USbS (space group P4/nmm); DFT-PBE; enthalpy of formation -0.91 eV atom⁻¹
La3Au3Sb4 (space group I-43d); DFT-PBE; enthalpy of formation -0.96 eV atom⁻¹
HfMoGe (space group Pnma), no spin; DFT-r2SCAN; enthalpy of formation -0.59 eV atom⁻¹
Al2VO4(AsO4) (space group C2); r²SCAN+U; enthalpy of formation -2.50 eV atom⁻¹
Zr2Al2C3 (space group R-3m); DFT-r2SCAN; enthalpy of formation -0.61 eV atom⁻¹
LaFe2Si3 (space group Cmcm); DFT-r2SCAN; enthalpy of formation -0.46 eV atom⁻¹
V2O5 (space group C2/m); r²SCAN+rVV10; enthalpy of formation -2.42 eV atom⁻¹; vs observed: V2O5 (Pmmn): formation enthalpy = -1558 kJ/mol (298 K)
NdCrO3 (space group Pnma); r²SCAN+U; enthalpy of formation -3.16 eV atom⁻¹
YHfSbO6 (space group P-31c); DFT-PBE; enthalpy of formation -2.67 eV atom⁻¹
Ni2H (space group P4/nmm); DFT-r2SCAN; enthalpy of formation 0.02 eV atom⁻¹; vs observed: NiH0.5 (alloy): formation enthalpy = -2.2 kJ/mol (298 K, calorimetry)
K5AlO4 (space group P-4m2), nonmagnetic calculation; DFT-r2SCAN; enthalpy of formation -1.78 eV atom⁻¹
Na4FeOF4 (space group I4/mmm); DFT-r2SCAN; enthalpy of formation -2.52 eV atom⁻¹
Zn3InGaO6 (space group R3m); DFT-r2SCAN; enthalpy of formation -1.79 eV atom⁻¹
HfZrBr4 (space group Pm); r²SCAN+rVV10; enthalpy of formation -1.42 eV atom⁻¹
cotunnite-type barium dihydride; DFT-r2SCAN; enthalpy of formation -0.64 eV atom⁻¹; vs observed: formation enthalpy = -40.9 kcal/mol (298 K)
KNdRu4P4 (space group C2/m); DFT-r2SCAN; enthalpy of formation -0.90 eV atom⁻¹